Relaxed structures from a DFT study of interstitial O near the interface of amorphous ZrO2 on amorphous Al2O3

They can include metastable forms and reference structures, such as a clean host or a free molecule. Learned potentials proposed many of the starting structures, and made any amorphous part.

A periodic cell (Al104O317Zr80), relaxed in HSE06:
501
Lattice="11 11 0 -11 11 0 0 0 23.5601" pbc="T T T"
O 0.729 4.497 0.142
Al 3.294 18.132 0.094
O 0.714 15.527 0.15
Zr 0.027 17.579 0.153
Zr 0 6.513 0.257
Zr 1.18 9.496 0.274
Zr -6.355 13.164 0.405
Zr 4.626 13.205 0.421
Zr 1.158 20.468 0.399
O -1.373 3.038 0.545
O 3.882 5.362 0.517
O 7.086 7.234 0.494
O 2.348 11.173 0.514
O -1.396 14.111 0.518
O -4.166 7.197 0.569
O -8.658 11.138 0.574
O 3.728 16.412 0.57
Zr 8.13 12.749 0.804
Zr -2.858 12.803 0.786
Zr 8.029 8.883 1.048
Zr -3.017 9.093 1.021
O -2.195 10.909 0.995
O -1.293 7.97 1.11
Zr -6.416 9.911 1.08
Zr 4.47 9.993 1.071
O -0.918 19.274 1.054
O 1.644 18.556 1.266
O 1.288 7.688 1.448
O 8.568 10.906 1.425
O -3.57 5.115 1.48
O -6.655 7.728 1.502
O 4.329 7.719 1.463
O 0.88 12.97 1.626
O -3.57 15.969 1.587
O 0.894 1.892 1.683
O 6.292 9.77 1.75
Zr -5.685 5.737 1.923
O -4.639 9.986 1.932
Zr 5.375 5.692 1.958
O -6.615 12.014 1.989
O 4.344 12.006 1.99
O -5.983 14.602 2.025
O 5.002 14.616 1.992
O -0.798 5.623 2.075
O -0.782 16.852 2.109
Zr 0.02 3.73 2.204
O 0.542 10.004 2.191
Zr 0.041 14.839 2.157
O 0.769 20.809 2.387
O -3.957 12.556 2.544
O 3.148 9.793 2.627
O 6.955 12.579 2.58
O -7.662 9.82 2.683
Zr 2.033 11.61 2.729
Zr -8.876 11.552 2.771
Zr -0.387 8.283 2.933
O 1.642 4.298 3.101
O 8.487 8.916 3.104
O -2.502 9.102 3.11
O 1.616 15.319 3.126
Zr -0.353 19.07 3.062
Zr -2.643 5.36 3.272
Zr 2.97 7.856 3.259
Zr 2.981 18.902 3.293
O 3.922 6.059 3.391
O -4.315 6.697 3.36
O 6.671 6.669 3.387
Zr 7.455 10.756 3.431
Zr -2.674 16.341 3.379
O 3.936 17.104 3.424
O -1.494 3.583 3.604
Zr -5.753 13.301 3.567
Zr 5.188 13.345 3.597
O -1.465 14.621 3.569
Zr -3.637 10.784 3.685
O 1.168 7.175 3.931
O 1.231 18.092 3.915
O -7.655 12.544 4.123
O 3.286 12.57 4.088
O 9.061 11.728 4.213
O -1.886 11.764 4.163
O -4.001 14.916 4.204
O 6.983 14.961 4.165
O -1.593 6.988 4.264
O 0.983 11.725 4.45
O -1.608 17.948 4.389
O -4.993 9.502 4.508
O 6.077 9.583 4.46
O -9.971 11.699 4.481
Zr 2.779 4.8 4.625
O 4.45 14.872 4.706
Zr 2.708 15.943 4.664
Zr -3.52 7.925 4.847
O -6.493 14.791 4.751
Zr 7.474 7.934 4.884
O -0.133 9.048 4.886
O -4.427 12.367 5.05
Zr -2.588 13.516 4.992
Zr 8.338 13.527 5.021
O -0.112 19.967 4.967
O 3.489 8.365 5.098
O -7.555 8.363 5.18
O 6.468 12.501 5.16
Zr 10.416 10.844 5.523
Zr -0.629 10.865 5.533
O -2.61 9.748 5.635
O 8.482 9.652 5.643
O 1.805 3.32 5.669
O -3.459 6.026 5.717
O 1.839 14.367 5.682
O -3.474 16.986 5.746
Zr 0.147 7.159 5.768
Zr -8.616 12.355 5.997
Zr 2.331 12.372 5.952
Zr -5.086 15.672 6.042
Zr 5.884 15.745 5.973
O 1.74 5.865 6.064
Zr 4.798 9.446 6.143
Zr -0.076 18.138 6.061
Zr -6.206 9.395 6.214
O 1.614 16.906 6.158
O -0.972 1.96 6.27
O -6.793 11.379 6.325
O 4.146 11.4 6.282
O -0.976 12.922 6.298
O -0.768 16.157 6.294
O -0.729 5.429 6.447
O 4.247 5.841 6.486
O 4.159 16.855 6.456
O -4.493 8.275 6.639
O -3.219 3.572 6.663
O 6.518 8.335 6.651
O -3.234 14.467 6.673
O 1.284 10.846 6.763
O -9.695 10.864 6.8
Zr 0.755 4.135 7.226
O 4.924 14.261 7.185
Zr 0.749 15.104 7.238
O -6.044 14.184 7.254
O 1.09 8.03 7.354
O 1.116 19.085 7.439
Zr -2.515 5.382 7.547
Zr 5.735 12.413 7.459
Zr -2.456 16.243 7.542
Zr 2.943 6.855 7.648
Zr -3.139 9.54 7.638
Zr 7.821 9.742 7.562
O -1.074 10.411 7.564
O 9.927 10.475 7.57
O 7.781 11.845 7.641
Zr -5.245 12.321 7.61
O -1.57 18.28 7.647
O -3.226 11.761 7.717
Zr 2.882 17.877 7.667
O 1.601 2.338 7.942
O -2.035 7.561 7.855
O 3.776 8.713 7.931
O 5.823 10.357 7.91
O 1.572 13.292 7.921
O -4.573 5.307 7.967
O -7.235 8.69 7.999
O -5.157 10.258 8.005
O -4.515 16.211 8.025
Zr -1.421 1.641 8.25
Zr -1.466 12.567 8.279
O -0.946 3.747 8.402
Zr 0.732 9.827 8.421
O -0.979 14.718 8.426
O 1.636 5.425 8.497
O 1.567 16.434 8.539
Zr 0.739 20.863 8.463
O -7.03 11.936 8.89
O 4.003 11.996 8.889
Zr 5.116 15.225 9.02
Zr -5.852 15.157 9.086
O 6.168 13.418 9.228
O 4.14 6.029 9.445
O -4.852 13.342 9.352
O 0.011 0.734 9.513
O 8.37 9.261 9.458
Zr 4.311 10.041 9.527
O -0.025 11.685 9.527
O 4.103 17.044 9.452
O -2.373 5.593 9.569
O -2.573 9.47 9.632
Zr -6.688 10 9.587
O -2.368 16.585 9.563
O 3.241 14.62 9.75
O 3.245 3.621 9.791
O -8.815 10.387 9.836
O 2.193 10.412 9.763
Zr -8.714 12.764 9.793
Zr 2.25 12.758 9.775
Zr -1.529 18.442 9.911
Zr -1.595 7.511 9.952
O 0.077 8.682 10.02
O 0.062 19.698 10.032
O -2.021 2.206 10.108
O -2.034 13.179 10.131
O -5.212 8.49 10.21
O 5.767 8.528 10.159
O 2.318 7.394 10.259
O 2.293 18.379 10.318
Zr 2.188 5.333 10.468
Zr 2.173 16.321 10.482
Zr -1.374 4.099 10.62
O 0.851 14.735 10.644
Zr -1.368 15.061 10.618
O 0.838 3.784 10.655
O 5.824 10.967 10.679
O -5.241 10.948 10.763
O -0.399 6.101 11.111
Zr -6.513 7.256 11.114
Zr 4.481 7.291 11.072
Zr 5.595 12.902 11.106
O -5.391 15.013 11.134
O 5.611 15.055 11.062
O -0.362 17.074 11.098
Zr 7.291 9.637 11.17
Zr -3.745 9.666 11.247
Zr -5.356 12.874 11.309
O 3.647 9.126 11.431
Zr -0.801 0.886 11.453
Zr 1.545 8.942 11.547
O -7.333 9.083 11.48
Zr -0.85 11.863 11.485
O -7.287 12.599 11.489
O 3.688 12.598 11.45
O -2.607 7.866 11.616
O -2.542 18.878 11.583
Zr 1.556 19.945 11.567
O 1.297 1.47 11.741
O 1.278 12.441 11.735
O 8.228 11.357 11.903
O -2.846 11.422 11.969
O -2.744 4.476 12.144
O -2.735 15.466 12.123
O 3.252 5.939 12.193
O -4.842 6.556 12.241
O 6.186 6.595 12.164
O 3.26 16.891 12.223
O -0.811 2.756 12.253
Al -4.465 4.826 12.287
O -0.058 10.107 12.288
O -0.812 13.751 12.252
Al -4.444 15.873 12.27
O -0.057 21.126 12.265
Al 0.89 3.21 12.367
Al 0.888 14.178 12.363
Al -0.227 6.293 12.872
Al -8.27 12.238 12.943
Al 2.719 12.221 12.91
O 6.459 13.118 12.922
Al -0.211 17.284 12.865
O 1.14 7.472 13.005
O 1.142 18.461 13.022
Al -3.459 7.352 13.146
O 6.968 9.124 13.136
O -4.613 13.054 13.14
Al -3.439 18.371 13.104
O 0.675 4.805 13.237
O -4.016 9.104 13.209
O 0.687 15.786 13.22
O -8.906 10.453 13.361
O 2.094 10.497 13.418
O 2.206 2.919 13.545
Al 8.108 12.352 13.496
Al -2.948 12.34 13.59
O 2.198 13.883 13.555
O -1.896 6.331 13.703
O -1.88 17.336 13.674
Al 2.757 6.609 13.808
O 4.234 11.664 13.827
O -1.184 11.765 13.835
O 9.815 11.762 13.831
Al 2.748 17.578 13.819
O -6.819 11.645 13.921
O -4.333 15.727 14.021
Al 0.308 21.679 14.032
O -4.373 4.632 14.054
Al -2.584 4.572 14.139
O 3.528 8.23 14.146
Al 0.3 10.681 14.065
Al -2.568 15.575 14.12
O -7.455 8.163 14.164
O -2.35 2.836 14.439
Al -7.476 9.985 14.42
Al 3.564 10.045 14.44
Al 5.62 12.542 14.398
O -2.354 13.844 14.458
O 4.4 5.942 14.621
O 7.024 11.472 14.694
Al -5.444 12.402 14.731
O 4.38 16.869 14.726
Al 6.855 9.695 14.816
O -3.92 11.404 14.801
Al 1.504 15.072 14.844
Al 1.522 4.077 14.852
O -4.221 7.335 14.941
O 6.778 7.373 14.89
Al -4.131 9.646 14.886
O 0.852 1.191 15.049
Al -0.779 2.129 15.073
O 0.824 12.194 15.111
Al -0.798 13.12 15.095
Al -6.093 7.539 15.227
Al 4.897 7.595 15.176
O 1.972 5.819 15.262
Al 5.423 15.623 15.327
Al -5.563 15.715 15.26
O 1.932 16.817 15.258
O -5.834 9.486 15.42
O 5.182 9.519 15.427
O -0.201 9.646 15.413
O -0.203 20.652 15.375
O -0.176 3.836 15.506
O -5.797 13.985 15.497
O -0.187 14.834 15.499
O 5.234 13.82 15.574
O 8.228 9.196 15.81
O -2.77 9.146 15.896
O -2.576 5.216 15.989
O -8.071 10.653 15.959
O 3.06 10.81 15.973
O -2.577 16.236 15.959
Al -2.788 7.286 16.118
Al -2.794 18.329 16.064
O 2.359 3.145 16.17
Al -8.82 12.277 16.21
Al 2.162 12.337 16.237
O 2.368 14.188 16.178
O -1.011 7.075 16.397
O -1.02 18.099 16.371
Al 9.319 10.433 16.519
O -1.425 12.207 16.487
O 9.625 12.232 16.483
Al -0.762 5.184 16.63
Al -1.696 10.411 16.575
Al -0.786 16.196 16.605
Al 0.046 8.461 16.701
O -5.807 11.86 16.744
Al 0.055 19.476 16.666
O 4.316 7.376 16.838
O -6.598 7.436 16.915
Al 2.242 6.244 17.003
O -5.146 15.929 17.048
Al 2.187 17.232 16.996
Al -6.63 10.299 17.064
O 5.856 15.892 17.08
Al 4.327 10.316 17.2
Al -5.536 13.507 17.215
Al 5.489 13.421 17.347
O 1.629 18.928 17.318
O 1.614 7.918 17.368
Al -3.361 4.675 17.54
O 5.275 11.746 17.506
O -3.788 13.849 17.521
Al -3.371 15.673 17.494
O 0.693 5.528 17.579
O 7.235 13.859 17.561
O 0.668 16.511 17.556
O -3.604 7.139 17.725
Al 8.498 12.662 17.737
O -3.639 18.182 17.653
O -0.65 9.7 17.845
O 8.009 10.986 17.783
Al -2.53 12.65 17.751
O -0.649 20.719 17.794
O -2.979 10.961 17.886
O -8.53 12.501 17.92
O 2.433 12.541 17.945
Al 2.516 3.345 17.953
Al 5.614 7.62 17.975
Al 2.506 14.386 17.968
O -1.443 4.369 18.125
O 3.17 5.151 18.061
Al -5.315 7.714 18.053
O -1.467 15.385 18.096
O 3.162 16.207 18.064
O 5.526 9.345 18.195
O -5.364 9.48 18.152
O -7.923 10.084 18.41
O 2.949 10.06 18.416
O -6.6 14.128 18.524
Al 4.874 4.967 18.605
O 4.351 14.183 18.563
Al 4.871 16.022 18.614
Al 2.174 19.679 18.837
Al 2.092 8.654 18.911
Al 6.878 10.248 18.868
Al -4 10.15 19.04
O 1.138 3.551 19.115
O 1.127 14.559 19.14
O -3.418 16.146 19.238
Al 0.102 16.067 19.237
O -1.885 2.026 19.319
O -3.388 5.092 19.303
Al 0.128 5.062 19.255
O 5.289 6.577 19.328
O -1.869 13.078 19.295
O -5.642 6.614 19.383
Al 2.641 11.507 19.448
Al -2.97 17.98 19.415
Al -0.319 21.381 19.404
Al -2.989 6.895 19.542
Al -0.35 10.373 19.47
Al -8.373 11.511 19.454
O -1.24 17.849 19.632
O 7.684 8.865 19.658
O -10.188 11.658 19.733
Al -2.194 3.795 19.781
O -1.257 6.779 19.756
O -3.367 8.706 19.821
O 0.824 11.624 19.762
Al -2.23 14.849 19.751
O 0.7 19.998 19.797
O 0.634 8.965 19.889
O 3.003 7.915 20.21
O -4.345 11.475 20.228
O 1.115 17.227 20.186
O 3.027 18.916 20.152
O 1.095 6.213 20.287
O 6.689 11.414 20.271
Al 0.931 2.34 20.39
O -8.304 13.043 20.431
Al 0.955 13.311 20.378
O -5.729 15.421 20.415
O 5.302 15.422 20.4
O 2.71 13.003 20.465
O -1.607 10.804 20.596
O 9.448 10.758 20.578
Al -7.086 14.234 20.621
Al 3.937 14.217 20.564
Al 0.027 18.567 20.579
O -0.733 4.136 20.748
Al -0.015 7.543 20.699
Al 8.257 12.244 20.715
Al -2.766 12.299 20.666
O -0.803 15.245 20.739
O 3.717 10.639 20.763
O -7.401 10.685 20.824
O -3.264 14.043 20.952
Al 2.68 17.314 21.017
Al 5.766 6.057 21.088
Al 2.671 6.312 21.074
O 7.81 14.005 21.053
O -3.722 17.982 21.123
Al -5.338 6.037 21.17
O 2.944 4.539 21.407
O -3.719 6.839 21.356
Al 7.253 8.712 21.36
Al -7.103 8.906 21.362
Al 3.967 8.901 21.352
O -5.407 9.42 21.369
Al -5.785 11.268 21.392
Al 5.257 11.275 21.432
O 2.967 15.53 21.351
Al -3.861 8.603 21.576
O 5.661 9.367 21.638
O -6.003 13.219 21.624
O 5.021 13.206 21.583
Al -4.66 14.438 21.831
Al 6.344 14.403 21.832
O -6.709 6.934 21.926
O 4.387 6.936 21.89
O 0.453 2.38 22.129
O 0.437 13.451 22.091
Al 9.533 10.595 22.327
O 0.056 19.068 22.287
O 0.106 8.057 22.412
Al -1.542 10.708 22.417
O -2.564 12.132 22.421
O -2.544 9.269 22.541
O 8.472 11.986 22.49
O -4.574 16.062 22.508
Al -0.656 3.818 22.584
O -4.738 4.99 22.59
O 8.375 9.285 22.595
Al -0.674 14.871 22.554
O 1.941 17.356 22.672
O 2.041 6.398 22.81
O -1.612 5.463 22.913
O 0.121 10.96 22.958
O -1.595 16.513 22.954
O -7.859 8.907 23.061
O 3.185 8.892 23.061
Al 2.481 15.554 23.117
O 0.06 21.921 23.093
Al 2.507 4.542 23.176
O -5.862 11.261 23.199
O 5.082 11.314 23.216
Al -3.317 5.72 23.327
O -4.688 8.32 23.393
Al 1.273 12.547 23.45
O 2.773 13.787 23.431
Al 1.279 1.512 23.507
Al 3.567 7.079 23.522
O 6.565 13.637 23.494
O -4.443 13.701 23.497
O -8.219 13.767 23.48
Al -3.271 16.693 23.509

A periodic cell (Al104O317Zr80, charge -1, net moment 1 μB), relaxed in HSE06:
501
Lattice="11 11 0 -11 11 0 0 0 23.5601" pbc="T T T"
O 0.726 15.532 0.133
O 0.739 4.493 0.16
Zr 0.029 17.567 0.193
Zr 0.001 6.514 0.264
Zr 1.147 9.489 0.276
Zr -6.355 13.15 0.389
Zr 4.621 13.219 0.441
Zr 1.21 20.481 0.361
O 3.889 5.376 0.518
O 6.974 7.192 0.508
O -8.641 11.162 0.501
O 2.339 11.151 0.517
O -1.385 14.082 0.516
O 3.871 16.349 0.504
O -1.356 3.011 0.566
O -4.03 7.033 0.734
Zr 8.116 12.75 0.823
Zr -2.857 12.764 0.778
O -2.229 10.855 0.921
Zr -3.115 8.967 0.974
Zr -6.335 9.879 1.004
O -1.265 7.988 1.09
Zr 7.948 8.854 1.053
Zr 4.432 10.001 1.074
O -1.107 19.145 1.058
O 8.524 10.888 1.404
O -6.659 7.67 1.477
O 1.293 7.682 1.452
O 4.306 7.736 1.469
O 1.374 18.62 1.46
O -3.544 4.865 1.603
O 0.879 12.944 1.625
O -3.56 15.956 1.577
O 0.93 1.903 1.673
O 6.239 9.774 1.783
Zr -5.604 5.719 1.947
Zr 5.404 5.71 1.934
O -4.629 9.989 1.977
O -6.598 11.989 1.962
O 4.31 12.009 1.998
O -5.975 14.593 2.011
O 5.003 14.592 2.035
O -0.81 5.61 2.099
O -0.798 16.749 2.105
Zr 0.032 3.725 2.22
O 0.539 10.002 2.203
Zr 0.032 14.803 2.158
O 0.666 20.916 2.307
O -7.739 9.754 2.54
O -3.932 12.539 2.551
O 6.938 12.567 2.59
O 3.144 9.794 2.663
Zr -8.862 11.536 2.73
Zr 2.035 11.601 2.737
Zr -0.405 8.288 2.925
Zr -0.322 19.128 2.987
O 1.656 4.297 3.107
O 8.459 8.939 3.104
O -2.516 9.051 3.1
O 1.632 15.304 3.102
Zr 2.973 7.851 3.268
Zr 2.968 18.864 3.255
Zr -2.617 5.309 3.353
O 3.944 6.059 3.388
O -4.309 6.629 3.416
Zr 7.447 10.745 3.442
Zr -2.637 16.333 3.357
O 3.93 17.082 3.402
O -4.301 17.667 3.372
Zr -5.731 13.288 3.539
Zr 5.19 13.324 3.619
O -1.45 14.593 3.584
O -1.458 3.562 3.66
Zr -3.615 10.75 3.678
O 1.169 7.176 3.924
O 1.205 18.089 3.993
O -7.63 12.509 4.099
O 3.292 12.564 4.108
O -1.868 11.739 4.16
O 9.065 11.725 4.212
O -3.986 14.901 4.19
O 6.998 14.916 4.231
O -1.572 6.983 4.295
O -1.582 17.963 4.342
O -4.97 9.474 4.518
O 6.078 9.569 4.473
O -9.947 11.693 4.461
O 0.993 11.719 4.463
Zr 2.815 4.793 4.621
Zr 2.722 15.903 4.638
O -6.471 14.765 4.743
O 4.465 14.863 4.729
Zr -3.499 7.905 4.863
Zr 7.502 7.924 4.872
O -0.121 9.047 4.89
O -0.09 19.999 4.912
Zr -2.588 13.496 4.986
O 3.496 8.335 5.127
O -7.543 8.399 5.109
O -4.417 12.35 5.053
Zr 8.349 13.496 5.06
O 6.477 12.465 5.188
Zr 10.433 10.843 5.507
Zr -0.616 10.857 5.538
O 8.498 9.647 5.637
O -2.594 9.726 5.641
O 1.84 3.308 5.669
O -3.413 5.989 5.732
O 1.829 14.346 5.67
O -3.447 16.979 5.723
Zr 0.161 7.152 5.754
Zr 0.013 18.128 5.944
O 1.755 5.854 6.048
Zr -8.595 12.339 5.963
Zr 2.342 12.36 5.965
Zr -5.052 15.65 6.02
Zr 5.898 15.741 5.998
Zr 4.817 9.43 6.147
Zr -6.196 9.376 6.198
O 1.669 16.871 6.155
O -0.939 1.955 6.276
O -6.776 11.36 6.316
O 4.16 11.385 6.294
O -0.967 12.914 6.299
O -0.736 16.196 6.295
O -0.709 5.421 6.454
O 4.262 5.813 6.468
O 4.203 16.88 6.47
O -4.48 8.25 6.647
O 6.537 8.318 6.648
O -3.192 3.535 6.715
O -3.21 14.475 6.658
O 1.297 10.836 6.775
O -9.671 10.854 6.787
Zr 0.775 4.124 7.217
O -6.019 14.173 7.241
O 4.94 14.248 7.195
Zr 0.759 15.101 7.23
O 1.104 8.02 7.351
O 1.123 19.061 7.399
Zr 5.76 12.393 7.457
Zr -2.437 16.277 7.531
Zr -2.486 5.349 7.563
Zr 2.964 6.844 7.615
Zr -3.127 9.525 7.642
Zr 7.85 9.705 7.558
O -1.064 10.402 7.571
O 9.952 10.46 7.555
O 7.807 11.822 7.637
Zr -5.23 12.307 7.592
O -3.214 11.754 7.712
Zr 2.897 17.855 7.683
O -1.62 18.311 7.667
O 1.603 2.329 7.945
O -2.029 7.555 7.874
O 3.793 8.696 7.938
O 5.846 10.341 7.917
O 1.591 13.293 7.922
O -4.552 5.291 7.983
O -7.235 8.68 7.983
O -5.145 10.244 8
O -4.499 16.211 8.006
Zr -1.405 1.63 8.25
Zr -1.457 12.565 8.275
O -0.927 3.748 8.409
Zr 0.74 9.809 8.42
O -0.966 14.721 8.415
Zr 0.753 20.842 8.436
O 1.661 5.419 8.482
O 1.577 16.421 8.541
O -7.017 11.926 8.881
O 4.012 11.984 8.896
Zr 5.132 15.207 9.029
Zr -5.831 15.154 9.066
O 6.182 13.397 9.237
O -4.842 13.334 9.34
O 4.155 6.024 9.439
O 0.015 0.714 9.51
O 8.398 9.289 9.474
Zr 4.321 10.03 9.525
O -0.011 11.688 9.527
O 4.118 17.029 9.455
O -2.368 5.584 9.582
O -2.565 9.473 9.639
Zr -6.679 9.991 9.574
O -2.364 16.579 9.562
O 3.265 3.609 9.774
O -8.805 10.377 9.82
O 2.199 10.399 9.765
Zr 2.256 12.745 9.776
Zr -8.7 12.752 9.779
O 3.251 14.61 9.755
Zr -1.525 18.445 9.886
Zr -1.592 7.506 9.959
O 0.083 8.674 10.027
O 0.081 19.685 10.018
O -2.004 2.203 10.106
O -2.025 13.18 10.125
O -5.206 8.483 10.206
O 5.782 8.519 10.159
O 2.324 7.385 10.273
O 2.311 18.371 10.3
Zr 2.215 5.324 10.453
Zr 2.182 16.308 10.481
Zr -1.361 4.098 10.625
O 0.857 14.729 10.646
Zr -1.361 15.064 10.61
O 0.852 3.793 10.657
O 5.822 10.953 10.694
O -5.239 10.942 10.759
O -0.405 6.101 11.119
Zr -6.508 7.251 11.111
Zr 4.492 7.285 11.069
Zr 5.598 12.887 11.11
O -5.372 15.013 11.119
O 5.62 15.042 11.068
O -0.353 17.069 11.087
Zr 7.304 9.635 11.169
Zr -3.741 9.667 11.247
Zr -5.347 12.873 11.295
Zr -0.794 0.882 11.445
O 3.658 9.12 11.431
Zr 1.554 8.935 11.548
O -7.329 9.079 11.473
Zr -0.844 11.862 11.482
O -7.276 12.598 11.484
O 3.688 12.595 11.454
O -2.61 7.866 11.62
O -2.542 18.869 11.57
Zr 1.561 19.942 11.551
O 1.306 1.469 11.73
O 1.28 12.437 11.74
O 8.232 11.363 11.9
O -2.845 11.424 11.966
O -2.725 15.468 12.123
O -2.737 4.47 12.15
O 3.262 5.928 12.192
O -4.839 6.549 12.241
O 6.191 6.592 12.166
O -0.809 13.749 12.249
O 3.26 16.889 12.22
O -0.799 2.751 12.253
Al -4.457 4.82 12.289
O -0.055 10.106 12.29
Al -4.434 15.87 12.265
O -0.053 21.12 12.259
Al 0.9 3.21 12.363
Al 0.889 14.176 12.364
Al -0.224 6.291 12.877
Al -8.265 12.239 12.935
Al 2.719 12.221 12.914
O 6.463 13.114 12.925
Al -0.21 17.283 12.852
O 1.146 7.469 13.007
O 1.144 18.459 13.009
Al -3.46 7.351 13.148
O 6.989 9.124 13.138
O -4.611 13.059 13.132
Al -3.43 18.37 13.097
O 0.673 4.801 13.242
O -4.019 9.104 13.21
O 0.688 15.786 13.222
O -8.904 10.454 13.356
O 2.096 10.498 13.424
O 2.214 2.919 13.54
Al 8.112 12.349 13.495
Al -2.945 12.346 13.586
O 2.2 13.885 13.557
O -1.895 6.331 13.707
O -1.873 17.34 13.671
Al 2.763 6.608 13.803
O 4.237 11.664 13.828
O -1.184 11.768 13.835
O 9.816 11.757 13.831
Al 2.742 17.576 13.813
O -6.822 11.65 13.922
O -4.325 15.73 14.019
Al 0.31 21.677 14.028
O -4.372 4.627 14.056
Al -2.582 4.571 14.144
O 3.53 8.231 14.142
Al 0.298 10.681 14.067
Al -2.56 15.581 14.121
O -7.46 8.161 14.154
O -2.348 2.834 14.437
Al -7.477 9.985 14.418
Al 3.569 10.046 14.441
Al 5.625 12.538 14.4
O -2.349 13.849 14.456
O 4.405 5.946 14.617
O 7.029 11.469 14.696
Al -5.445 12.411 14.722
O 4.378 16.861 14.717
Al 1.52 4.082 14.848
Al 6.861 9.691 14.816
O -3.923 11.411 14.795
Al 1.504 15.077 14.847
O -4.228 7.331 14.939
O 6.783 7.378 14.89
Al -4.138 9.654 14.883
O 0.853 1.195 15.039
Al -0.778 2.13 15.07
O 0.824 12.198 15.111
Al -0.797 13.124 15.098
Al -6.1 7.536 15.214
Al 4.9 7.6 15.172
O 1.974 5.824 15.258
Al 5.421 15.619 15.326
Al -5.556 15.722 15.257
O 1.929 16.825 15.261
O -5.843 9.487 15.407
O 5.185 9.521 15.418
O -0.206 9.652 15.418
O -0.2 20.658 15.38
O -0.179 3.839 15.508
O -5.79 13.993 15.492
O -0.184 14.842 15.509
O 5.238 13.813 15.578
O 8.23 9.2 15.819
O -2.779 9.151 15.893
O -2.581 5.217 15.99
O -8.078 10.653 15.957
O 3.066 10.816 15.974
O -2.572 16.245 15.96
Al -2.798 7.293 16.118
Al -2.791 18.333 16.067
O 2.36 3.152 16.161
Al -8.821 12.285 16.199
Al 2.161 12.341 16.237
O 2.368 14.19 16.177
O -1.023 7.085 16.399
O -1.018 18.108 16.375
Al 9.317 10.441 16.527
O -1.427 12.216 16.488
O 9.628 12.239 16.485
Al -0.772 5.189 16.628
Al -1.713 10.42 16.585
Al -0.778 16.209 16.616
Al 0.032 8.473 16.711
O -5.819 11.867 16.739
Al 0.053 19.486 16.673
O 4.316 7.384 16.832
O -6.627 7.43 16.896
Al 2.231 6.255 16.999
O -5.146 15.946 17.044
Al 2.198 17.25 16.998
Al -6.641 10.306 17.062
O 5.851 15.887 17.076
Al 4.321 10.324 17.208
Al -5.537 13.513 17.21
O 1.626 18.944 17.33
O 1.607 7.931 17.366
Al 5.496 13.422 17.354
O 5.285 11.744 17.523
O -3.79 13.867 17.518
Al -3.373 15.691 17.498
Al -3.366 4.692 17.553
O 0.68 5.549 17.57
O 7.239 13.866 17.573
O 0.671 16.54 17.576
O -3.617 7.137 17.72
Al -2.537 12.662 17.749
Al 8.509 12.674 17.745
O -3.637 18.184 17.654
O 8.011 10.998 17.79
O -0.65 20.727 17.803
Al 2.503 3.354 17.948
O -0.665 9.713 17.854
O -3.004 10.98 17.866
O -8.553 12.509 17.909
O 2.432 12.543 17.944
Al 5.614 7.625 17.971
Al -5.337 7.704 18.036
Al 2.506 14.386 17.969
O -1.454 4.375 18.126
O 3.159 5.163 18.055
O -5.373 9.473 18.117
O -1.463 15.405 18.102
O 3.153 16.2 18.059
O 5.52 9.348 18.188
O -7.931 10.1 18.425
O 2.945 10.067 18.42
O -6.611 14.137 18.502
Al 4.863 4.976 18.596
O 4.351 14.182 18.56
Al 4.858 16.011 18.607
Al 2.155 19.699 18.848
Al 2.081 8.664 18.914
Al 6.86 10.267 18.863
Al -4.029 10.167 19.029
O 1.111 3.574 19.088
O 1.127 14.565 19.139
Al 0.107 5.092 19.249
O -3.414 16.158 19.242
O -1.868 2.022 19.327
O -3.391 5.107 19.316
O -5.68 6.596 19.346
O 5.283 6.586 19.322
O -1.861 13.088 19.286
Al 0.112 16.075 19.256
Al -8.409 11.545 19.448
Al -2.974 17.992 19.424
Al -0.338 21.391 19.42
Al -2.977 6.947 19.539
Al -0.371 10.38 19.493
Al 2.633 11.514 19.452
O -1.24 6.759 19.733
O 7.661 8.875 19.651
O -10.218 11.684 19.729
O -1.246 17.879 19.664
Al -2.2 3.8 19.79
O -3.304 8.772 19.785
O 0.819 11.628 19.759
Al -2.225 14.858 19.75
O 0.687 20.012 19.82
O 0.622 8.97 19.89
O 2.995 7.927 20.21
O -4.35 11.539 20.18
O 3.001 18.929 20.169
O 1.096 6.22 20.285
O 6.68 11.417 20.279
O 1.1 17.227 20.254
Al 0.888 2.379 20.378
O -8.335 13.09 20.403
Al 0.943 13.314 20.379
O -5.741 15.43 20.394
O 5.298 15.411 20.411
O 2.701 13.013 20.463
O 9.432 10.744 20.603
O -1.602 10.827 20.635
Al 3.925 14.226 20.587
Al -7.102 14.258 20.619
Al 0.021 18.584 20.619
Al -0.02 7.545 20.697
Al 8.257 12.237 20.722
Al -2.753 12.303 20.66
O -0.796 15.246 20.74
O -0.727 4.12 20.756
O -7.461 10.749 20.839
O 3.706 10.652 20.769
O 7.801 13.986 21.038
O -3.252 14.053 20.951
Al 2.683 17.323 21.044
Al -5.26 6.022 21.125
Al 5.756 6.059 21.084
Al 2.667 6.325 21.079
O -5.439 9.47 21.117
O -3.738 17.994 21.127
O -3.753 6.927 21.245
Al -7.123 8.984 21.306
Al -5.796 11.311 21.331
O 2.941 4.557 21.41
Al 7.229 8.725 21.351
Al 3.95 8.913 21.356
Al 5.245 11.287 21.445
O 2.945 15.54 21.365
Al -3.918 8.658 21.554
O 5.641 9.378 21.644
O -6.013 13.235 21.602
O 5.013 13.213 21.597
Al -4.653 14.429 21.828
Al 6.353 14.402 21.834
O -6.641 6.902 21.861
O 4.378 6.942 21.888
O 0.448 2.378 22.131
O 0.432 13.445 22.091
O 0.094 19.075 22.333
O 0.113 8.042 22.407
Al 9.504 10.584 22.362
O -2.609 12.132 22.413
O -2.548 9.211 22.52
Al -1.599 10.694 22.492
O 8.464 11.992 22.502
O -4.578 16.053 22.492
Al -0.651 3.809 22.606
O -4.612 5 22.552
O 8.335 9.275 22.606
Al -0.674 14.87 22.558
O 2.037 6.398 22.816
O 2.034 17.404 22.773
O -1.605 5.427 22.954
O -7.816 8.868 23.03
O 0.099 10.96 22.971
O -1.603 16.508 22.958
O 3.166 8.893 23.057
O -5.854 11.261 23.135
Al 2.506 15.556 23.141
O 0.052 21.889 23.092
Al 2.514 4.555 23.183
O 5.074 11.325 23.23
O -4.866 8.708 23.315
Al 1.26 12.527 23.448
O 2.766 13.779 23.442
Al 1.297 1.533 23.493
Al -3.274 5.603 23.523
Al 3.559 7.089 23.526
O 6.559 13.642 23.499
O -4.448 13.689 23.493
O -8.208 13.783 23.463
Al -3.282 16.691 23.501
Al 3.58 18.076 23.503
